Calculated properties

At the r²SCAN level, monoclinic Nb12O33W (remark: signs depend on the cell's orientation) shows a Pockels coefficient r52 of -0.37 pm/V and a Pockels coefficient r63 of 0.01 pm/V.

At the r²SCAN level, Ca4AsNSe [I4mm] (remark: signs depend on the cell's orientation) shows a Pockels coefficient r33 of -2.45 pm/V, a Pockels coefficient r13 of -2.42 pm/V and a Pockels coefficient r51 of -0.95 pm/V.

At the r²SCAN and r²SCAN+rVV10 level, CHKN2 [P212121] (remark: signs depend on the cell's orientation) shows a Pockels coefficient r41 of 0.30 pm/V, a Pockels coefficient r63 of 0.30 pm/V and a Pockels coefficient r52 of 0.29 pm/V.

At the r²SCAN level, O4SnTi [Cm] (remark: signs depend on the cell's orientation) shows a Pockels coefficient r33 of 8.72 pm/V, a Pockels coefficient r42 of 5.01 pm/V, a Pockels coefficient r11 of -3.33 pm/V, a Pockels coefficient r62 of -3.21 pm/V, a Pockels coefficient r13 of 3.02 pm/V and a Pockels coefficient r51 of 2.90 pm/V.

According to r²SCAN, H9NO13Y4 [P21] (remark: signs depend on the cell's orientation) has a Pockels coefficient r22 of -0.22 pm/V and a Pockels coefficient r32 of -0.21 pm/V.

At the r²SCAN level, Ba2Lu2O5 [Ima2] (remark: signs depend on the cell's orientation) shows a Pockels coefficient r33 of -3.63 pm/V, a Pockels coefficient r13 of 2.66 pm/V, a Pockels coefficient r23 of 1.38 pm/V, a Pockels coefficient r51 of 1.37 pm/V and a Pockels coefficient r42 of 0.74 pm/V.

According to r²SCAN, Ca2BeSi2O7 [P-421m] (remark: signs depend on the cell's orientation) has a Pockels coefficient r41 of 0.06 pm/V and a Pockels coefficient r63 of 0.01 pm/V.

At the r²SCAN and r²SCAN+rVV10 level, In2Se4Zn [P-42m] (remark: signs depend on the cell's orientation) shows a Pockels coefficient r41 of -4.47 pm/V and a Pockels coefficient r63 of -3.19 pm/V.

According to r²SCAN and r²SCAN+rVV10, AgTbTe2 [P-421m] (remark: signs depend on the cell's orientation) has a Pockels coefficient r41 of 1.15 pm/V and a Pockels coefficient r63 of 0.33 pm/V.

According to r²SCAN and r²SCAN+rVV10, Ag2BaGeS2Se2 [C2] (remark: signs depend on the cell's orientation) has a Pockels coefficient r12 of 4.15 pm/V, a Pockels coefficient r32 of -3.62 pm/V, a Pockels coefficient r43 of -3.53 pm/V, a Pockels coefficient r61 of 3.03 pm/V, a Pockels coefficient r22 of -1.41 pm/V and a Pockels coefficient r63 of -0.96 pm/V.

At the r²SCAN level, B2BaGeS6 [P1] (remark: signs depend on the cell's orientation) shows a Pockels coefficient r32 of 1.14 pm/V, a Pockels coefficient r13 of -1.13 pm/V, a Pockels coefficient r43 of 0.91 pm/V, a Pockels coefficient r21 of -0.79 pm/V, a Pockels coefficient r33 of -0.78 pm/V and a Pockels coefficient r51 of -0.67 pm/V.

According to r²SCAN, HgS2Zn [Pna21] (remark: signs depend on the cell's orientation) has a Pockels coefficient r33 of 7.22 pm/V, a Pockels coefficient r23 of -4.72 pm/V, a Pockels coefficient r51 of -3.28 pm/V, a Pockels coefficient r42 of -3.22 pm/V and a Pockels coefficient r13 of -2.67 pm/V.

At the r²SCAN level, LaY3V4O16 [C222] (remark: signs depend on the cell's orientation) shows a Pockels coefficient r41 of -0.29 pm/V, a Pockels coefficient r52 of -0.19 pm/V and a Pockels coefficient r63 of -0.19 pm/V.

According to r²SCAN, GaO6Sc3 [Cmc21] (remark: signs depend on the cell's orientation) has a Pockels coefficient r33 of 2.85 pm/V, a Pockels coefficient r23 of -0.97 pm/V, a Pockels coefficient r13 of -0.86 pm/V, a Pockels coefficient r51 of -0.83 pm/V and a Pockels coefficient r42 of -0.56 pm/V.

According to r²SCAN and r²SCAN+rVV10, Ag2SiTe3 [Cc] (remark: signs depend on the cell's orientation) has a Pockels coefficient r11 of -9.29 pm/V, a Pockels coefficient r42 of -8.48 pm/V, a Pockels coefficient r62 of 8.43 pm/V, a Pockels coefficient r23 of -8.41 pm/V, a Pockels coefficient r21 of 8.28 pm/V and a Pockels coefficient r13 of -6.13 pm/V.

According to r²SCAN and r²SCAN+rVV10, Cd2MgSSe2 [Cmc21] (remark: signs depend on the cell's orientation) has a Pockels coefficient r33 of -2.44 pm/V, a Pockels coefficient r42 of 1.35 pm/V, a Pockels coefficient r23 of 1.32 pm/V, a Pockels coefficient r13 of 1.26 pm/V and a Pockels coefficient r51 of 1.14 pm/V.

At the r²SCAN level, B2K3Nb3O12 [P31m] (remark: signs depend on the cell's orientation) shows a Pockels coefficient r33 of -35.8 pm/V, a Pockels coefficient r13 of -6.34 pm/V, a Pockels coefficient r51 of -6.03 pm/V and a Pockels coefficient r11 of -1.00 pm/V.

At the r²SCAN level, GeO12S3Zn [R3c] (remark: signs depend on the cell's orientation) shows a Pockels coefficient r33 of -0.62 pm/V, a Pockels coefficient r22 of -0.41 pm/V, a Pockels coefficient r13 of 0.27 pm/V and a Pockels coefficient r51 of -0.18 pm/V.

According to r²SCAN, N2OZr2 [P1] (remark: signs depend on the cell's orientation) has a Pockels coefficient r62 of -1.34 pm/V, a Pockels coefficient r21 of -1.26 pm/V, a Pockels coefficient r52 of -0.29 pm/V, a Pockels coefficient r33 of -0.24 pm/V, a Pockels coefficient r23 of -0.24 pm/V and a Pockels coefficient r12 of 0.18 pm/V.

According to r²SCAN, Ge3(PO4)F3 [P1] (remark: signs depend on the cell's orientation) has a Pockels coefficient r13 of 3.76 pm/V, a Pockels coefficient r31 of 2.74 pm/V, a Pockels coefficient r62 of -2.48 pm/V, a Pockels coefficient r42 of 2.10 pm/V, a Pockels coefficient r11 of -2.09 pm/V and a Pockels coefficient r12 of 2.00 pm/V.

According to r²SCAN, Mg3MoN4 [Pmn21] (remark: signs depend on the cell's orientation) has a Pockels coefficient r13 of -0.88 pm/V, a Pockels coefficient r51 of -0.80 pm/V, a Pockels coefficient r42 of -0.56 pm/V, a Pockels coefficient r23 of -0.55 pm/V and a Pockels coefficient r33 of -0.40 pm/V.

According to r²SCAN, O25Ta9V [I-4] (remark: signs depend on the cell's orientation) has a Pockels coefficient r51 of 0.63 pm/V, a Pockels coefficient r63 of 0.33 pm/V, a Pockels coefficient r13 of 0.17 pm/V and a Pockels coefficient r41 of 0.06 pm/V.

According to r²SCAN and r²SCAN+rVV10, P2Se6SmTl [P21] (remark: signs depend on the cell's orientation) has a Pockels coefficient r22 of -4.01 pm/V, a Pockels coefficient r61 of -0.89 pm/V, a Pockels coefficient r12 of -0.48 pm/V, a Pockels coefficient r63 of 0.37 pm/V, a Pockels coefficient r43 of -0.27 pm/V and a Pockels coefficient r41 of 0.21 pm/V.

According to r²SCAN, GeO2 [Pna21] (remark: signs depend on the cell's orientation) has a Pockels coefficient r33 of -1.44 pm/V, a Pockels coefficient r23 of 1.17 pm/V, a Pockels coefficient r13 of 1.15 pm/V, a Pockels coefficient r51 of 0.78 pm/V and a Pockels coefficient r42 of 0.46 pm/V.

According to r²SCAN and r²SCAN+rVV10, Se2Te [P21] (remark: signs depend on the cell's orientation) has a Pockels coefficient r43 of -4.01 pm/V and a Pockels coefficient r63 of 1.14 pm/V.

At the r²SCAN and r²SCAN+rVV10 level, AsGa3Se3 [Cm] (remark: signs depend on the cell's orientation) shows a Pockels coefficient r51 of -1.07 pm/V, a Pockels coefficient r13 of -0.75 pm/V, a Pockels coefficient r62 of 0.62 pm/V and a Pockels coefficient r33 of -0.46 pm/V.

At the r²SCAN and r²SCAN+rVV10 level, Zn2TeSe [I-42d] (remark: signs depend on the cell's orientation) shows a Pockels coefficient r63 of 2.90 pm/V and a Pockels coefficient r41 of 2.89 pm/V.

According to r²SCAN, half-Heusler IrSbZr (remark: signs depend on the cell's orientation) has a Pockels coefficient r41 of -0.19 pm/V.

According to r²SCAN, AlCOY [P63mc] (remark: signs depend on the cell's orientation) has a Pockels coefficient r33 of 8.44 pm/V, a Pockels coefficient r51 of -2.17 pm/V and a Pockels coefficient r13 of -1.07 pm/V.

At the r²SCAN level, Au3P11 [Cm] (remark: signs depend on the cell's orientation) shows a Pockels coefficient r53 of 0.13 pm/V, a Pockels coefficient r21 of 0.08 pm/V, a Pockels coefficient r51 of 0.07 pm/V and a Pockels coefficient r31 of -0.05 pm/V.

At the r²SCAN and r²SCAN+rVV10 level, MgZnTe2 [Pmc21] (remark: signs depend on the cell's orientation) shows a Pockels coefficient r33 of -2.72 pm/V, a Pockels coefficient r23 of 1.31 pm/V, a Pockels coefficient r42 of 1.25 pm/V, a Pockels coefficient r13 of 1.20 pm/V and a Pockels coefficient r51 of 1.04 pm/V.

At the r²SCAN level, Li4(BH4)(NH2)3 [I213] (remark: signs depend on the cell's orientation) shows a Pockels coefficient r41 of 0.11 pm/V.